Calculated properties

According to ωB97X, AlCCl4CuO (P-1) (+0.5% uniaxial strain along [100]) (remark: doubtful: the cell may not be fully relaxed) has a calculated minimum direct band gap of 10.82 eV. At the HSE06+D3(BJ) level, CdSn3O4 (Amm2) (+2% biaxial strain in the (001) plane) (remark: doubtful) shows a calculated minimum direct band gap of 1.935 eV. According to HSE06 hybrid DFT, Ga3AlAs2Sb2 (Pmm2) (-0.8% biaxial strain in the (100) plane) has a calculated minimum direct band gap of 0.824 eV, an elastic strain energy of 1.426 meV atom⁻¹ and a mean biaxial stress (tension positive) of -1.111 GPa. At the DD-RSH-CAM level, Mg4ZnO5 (I4/m) shows a calculated minimum direct band gap of 7.381 eV. According to HSE06 hybrid DFT, CdPb2Se4Sn (R3m) has a calculated minimum direct band gap of 0.658 eV. At the HSE06 hybrid DFT level, Cl6KPb2Tl (R3) (+3% biaxial strain in the (10-10) plane) shows a calculated minimum direct band gap of 3.849 eV. At the rev-vdW-DF2 level, AsGa3In3P5 (P3m1) shows a calculated minimum direct band gap of 0.171 eV. At the HISS level, Br2ISc (C2/m) shows a calculated minimum direct band gap of 0.919 eV. According to r2SCAN meta-GGA, La3LuO6 (P3m1) (at 20 GPa) has a calculated minimum direct band gap of 4.325 eV. According to r²SCAN+rVV10+SOC, WMo2Se2Te4 (P3m1) (-1% biaxial strain in the (0001) plane) has a calculated minimum direct band gap of 0.623 eV. At the B3LYP level, HgInPSe (R3m) shows a calculated minimum direct band gap of 0.660 eV. At the GW (G0W0@r²SCAN) level, Na3HF2 (Immm) (+1.6% uniaxial strain along [001]) shows a calculated minimum direct band gap of 9.230 eV.